Within r²SCAN+rVV10//rev-vdW-DF2, CNH* → CN* + H* on Rh(111) (remark: the same calculation in rev-vdW-DF2 missed its lab check; the slab's lower magnetic state isn't used) is found to have an activation barrier from the adsorbed reactant of 1.02 eV.
a 4-atom Ti cluster on monolayer MoS2 (lowest flat-lying form) was studied in r²SCAN+rVV10, where its shortest Ti-Ti distance within the cluster equals 2.73 Å, its shortest distance to a surface S atom equals 2.25 Å, its net Bader charge on the cluster equals 3.71 e, its net Hirshfeld spin moment on the cluster equals 2.9 μB and its adhesion energy against the free cluster frozen in this shape (positive if bound) equals 8.71 eV.
Within HSE06, W on Hf's site in free-standing monolayer 1T-HfS2 is found to have a most stable charge with Fermi level in mid gap of 0.00 e, a highest stable charge of 2 e and a lowest stable charge of -1 e.
the fcc Ir(111) / 4 atomic planes of W2N (fcc metal with ordered N in half of its octahedral holes)(001) / fcc Ir(111) junction (listed from the bottom up, matched at 15:5:15 surface cells, strained by up to 2.8%, each crystal's close-packed rows turned from the last one's by 4° then 4°, the two leads aligned) was studied in r2SCAN (remark: an idealized interface; a layer is distorted or partly rebuilt), where its interlayer spacing (between the W2N and the upper Ir) equals 2.41 Å, its shortest N-Ir distance (between the W2N and the upper Ir) equals 2.84 Å and its shortest W-Ir distance (between the W2N and the upper Ir) equals 2.45 Å.